## CH2N* → CH2* + N* on the Al-terminated Al3Ta(110) surface
RPBE//rev-vdW-DF2 results
remark: not checked against measurements
reaction energy (each species adsorbed separately): -0.21 eV

## reaction Ru(C2H5)Cp(CO)2* + O* → Ru(C2H5)Cp(CO)* + CO2* on Ru(0001)
optB88-vdW//rev-vdW-DF2 results
remark: this method puts whole depositions too far uphill
reaction energy (each species adsorbed separately): 0.86 eV

## elementary step CH3C(CH2)CH3* → CH3C(CH)CH3* + H* on Si-terminated MoSi2(10-11) (hexagonal phase)
rev-vdW-DF2 results
remark: not checked against measurements
reaction energy (each species adsorbed separately): 0.21 eV

## CH2C(O)O* → CHC(O)O* + H* on Ir(211)
r2SCAN+rVV10//rev-vdW-DF2 results
remark: not checked against measurements
reaction energy (each species adsorbed separately): -0.29 eV

## conversion of adsorbed CH3CCCCH3 and adsorbed oxygen into adsorbed CH3CCCCH2 and adsorbed OH on Mo(110)
rev-vdW-DF2 results
remark: not checked against measurements
reaction energy (each species adsorbed separately): 1.01 eV

## GaN(0001), with three Cl for every four top Ga atoms, etch step *GaCl2 + *N + HF(g) + HF(g) → *GaCl2-F + *N-H + HF(g) (HF splitting its H-F bond over GaCl2 and N, with a second HF as the proton's relay), surface area of 1.05 nm² per cell
RPBE//r2SCAN+rVV10 results
remark: not checked against measurements; other bonds change too; the polar slab has an unscreened field
reaction energy (from the separated reactants to the separated products, at the best site found): 1.21 eV

## otherwise adsorbate-free Si(001) 2×1 surface with one As atom in the subsurface directly under the adsorption site, reaction H* + H* → H2(g) (recombinative desorption) at neighbouring atoms of two dimers in one row (Si-H and Si-H), A = 2.36 nm² per surface cell
r2SCAN+rVV10 results
remark: not checked against measurements; a bare dimer is flat rather than buckled in some state
reaction energy (to the separated products): 2.04 eV
reaction energy (to the adsorbed products, before desorption): 2.23 eV

## B–hfac bond cleavage on Cu(111) (BOC(CF3)(CHC(CF3)(O))* → hfac* + B*), hfac: hexafluoroacetylacetonate
r2SCAN+rVV10//rev-vdW-DF2 results
remark: not checked against measurements
reaction energy (each species adsorbed separately): 1.41 eV